Computed values

Q: What does PBEsol on HSE06 geometries give for an N dangling bond (backed by two Si) with added F (charge 0; 2.1 Å into the amorphous SiO2 from the interface; nearest its centre are F at 0.7 Å, N at 0.7 Å and Si at 2.1 Å) in a stack of nitrided SiO₂ layer on (001)-oriented Si (remark: atoms' shifts narrowly missed their lab check; one small model of the interface)?
A: The initial-state N 1s binding energy shift due to the defect, for a single atom 0.7 Å from the defect centre is 2.04 eV, the defect-induced Si 2p BE shift without final-state effects (mean of 2 atoms 2.1 Å from the defect center) is 0.18 eV, the defect-induced O 1s core-level binding energy shift (initial-state approximation, single atom at 2.8 Å from the defect centre, lower-valued of 2 groups there) is 0.00 eV, the defect-induced O 1s XPS binding energy shift in the initial-state approximation, averaged over the 2 atoms forming the higher-valued of 2 sets located 2.8 Å from the center of the defect is 0.17 eV, the initial-state O 1s binding energy shift due to the defect, for a single atom 2.9 Å from the defect centre is 0.14 eV and the defect-induced O 1s core-level binding energy shift (initial-state approximation, single atom at 3.0 Å from the defect centre, lower-valued of 2 groups there) is -0.26 eV.

Q: What does PBEsol on r2SCAN geometries give for interstitial H (2.0 Å into the amorphous ZrO2 from the electrode's outer plane; nearest its centre are H at 0.0 Å, O at 1.0 Å and O at 2.0 Å) in a stack of TiN(001)/a-ZrO₂/TiN(001) stack with 5.2 extra O atoms per nm² (remark: atoms' shifts narrowly missed their lab check; one small model of the interface)?
A: The initial-state N 1s binding energy shift due to the defect, for a single atom 3.1 Å from the defect centre is 0.04 eV, the initial-state O 1s binding energy shift due to the defect, for a single atom 3.2 Å from the defect centre is 0.02 eV, the initial-state N 1s binding energy shift due to the defect, for a single atom 3.3 Å from the defect centre is 0.04 eV and the initial-state Zr 3d binding energy shift due to the defect, for a single atom 3.3 Å from the defect centre is 0.05 eV.

Task: estimate the PBEsol on HSE06 geometries result for an N dangling bond (backed by two Si and one Ga) (charge -1; 1.1 Å into the amorphous Si3N4 from the interface at the metal face (0001) of Al0.25Ga0.75N; nearest its centre are N at 0.0 Å, Si at 1.7 Å and Si at 1.7 Å) in a stack of slab of Al₀.₂₅Ga₀.₇₅N with Si₃N₄-covered polar faces (remark: atoms' shifts narrowly missed their lab check; one small model of the interface).
Answer: initial-state N 1s binding energy shift due to the defect, for a single atom 3.3 Å from the defect centre -0.42 eV

Q: What does PBEsol on HSE06 geometries give for interstitial O (charge -2; 2.6 Å into the amorphous Si3N4 from the interface; nearest its centre are O at 0.0 Å, Si at 1.6 Å and Si at 1.8 Å) in a stack of SiO2 on Si3N4 (remark: atoms' shifts narrowly missed their lab check; one small model of the interface)?
A: The initial-state N 1s binding energy shift due to the defect, for a single atom 3.3 Å from the defect centre is -0.96 eV, the initial-state O 1s binding energy shift due to the defect, for a single atom 3.4 Å from the defect centre is -0.62 eV and the initial-state N 1s binding energy shift due to the defect, for a single atom 3.4 Å from the defect centre is -0.72 eV.

Task: estimate the PBEsol on r2SCAN geometries result for interstitial N (2.0 Å into the amorphous SiO2 from the electrode's outer plane; nearest its centre are N at 0.0 Å, Si at 1.7 Å and Ta at 1.8 Å) in a stack of amorphous SiO2 between TaN(001) electrodes with 4.0 more O per nm² (remark: atoms' shifts narrowly missed their lab check; one small model of the interface; atoms move off their sites).
Answer: defect-induced N 1s BE shift without final-state effects (one atom 3.0 Å from the defect center, higher signed value of the 2 site types there) 0.11 eV, initial-state O 1s binding energy shift due to the defect, for a single atom 3.0 Å from the defect centre -0.09 eV, defect-induced O 1s BE shift without final-state effects (mean of 2 atoms 3.1 Å from the defect center) -0.04 eV, defect-induced N 1s core-level binding energy shift (initial-state approximation, single atom at 3.2 Å from the defect centre, lower-valued of 2 groups there) -0.36 eV, defect-induced N 1s BE shift without final-state effects (one atom 3.2 Å from the defect center, higher signed value of the 2 site types there) -0.12 eV and initial-state Si 2p binding energy shift due to the defect, for a single atom 3.2 Å from the defect centre 0.12 eV